| compound | system | functional | remark | result |
|---|---|---|---|---|
| aqueous complexation of [Ir(H2O)6]³⁺ with the dianion C2O4²⁻ yielding [Ir(C2O4)(H2O)4]⁺ plus 2 H2O | ligand, in any protonation state: oxalate | ωB97M-V/SMD//B3LYP-D4 with 12 explicit outer waters | this method missed its lab check; the method's mean absolute error on like measurements is 2.5 log units | binding constant expressed as log10 K at 25 °C 12.2; standard-state reaction Gibbs free energy (25 °C) -69.4 kJ mol⁻¹ |
| [HfF3(H2O)5]⁺ + F⁻ ⇌ [HfF4(H2O)4] + H2O in water | - | DLPNO-CCSD(T)/CBS//B3LYP-D4 plus ωB97M-V/SMD solvation with no outer waters | the same calculation in ωB97M-V/SMD missed its lab check; the method's mean absolute error on like measurements is 9.5 log units; a structure keeps a stray imaginary mode | binding constant expressed as log10 K at 25 °C 21.2 |
| the aqueous equilibrium [Pt(C2H3O2)(H2O)3]⁺ + C2H3O2⁻ ⇌ [Pt(C2H3O2)2(H2O)2] + H2O | ligand, in any protonation state: acetate | ωB97M-V/SMD//B3LYP-D4 with 12 explicit outer waters | this method missed its lab check; the method's mean absolute error on like measurements is 2.5 log units | binding constant expressed as log10 K at 25 °C 2.8; standard-state reaction Gibbs free energy (25 °C) -15.7 kJ mol⁻¹ |
| aqueous-phase reaction [Sn(NH2OH)(H2O)4]²⁺ + NH2OH → [Sn(NH2OH)2(H2O)2]²⁺ + 2 H2O | ligand, in any protonation state: hydroxylamine | ωB97M-V/SMD//B3LYP-D4 with no outer waters | this method missed its lab check; the method's mean absolute error on like measurements is 9.3 log units | binding constant expressed as log10 K at 25 °C 3.7; standard-state reaction Gibbs free energy (25 °C) -21.2 kJ mol⁻¹ |
| formation of [Cd(C2H4NO2)2(H2O)2] and 2 H2O from [Cd(C2H4NO2)(H2O)4]⁺ and C2H4NO2⁻ in aqueous solution | ligand, in any protonation state: glycinate | ωB97M-V/SMD//B3LYP-D4 with no outer waters | this method missed its lab check; the method's mean absolute error on like measurements is 9.3 log units | binding constant expressed as log10 K at 25 °C 10.0; standard-state reaction Gibbs free energy (25 °C) -57.3 kJ mol⁻¹ |
| aqueous equilibrium [Ag(C3H2O4)(H2O)2]⁻ + C3H2O4²⁻ ⇌ [Ag(C3H2O4)2]³⁻ + 2 H2O | ligand, in any protonation state: malonate | PBE0-D3(BJ)/SMD//B3LYP-D4 with no outer waters | the same calculation in ωB97M-V/SMD missed its lab check; the method's mean absolute error on like measurements is 10.0 log units | binding constant expressed as log10 K at 25 °C 3.8 |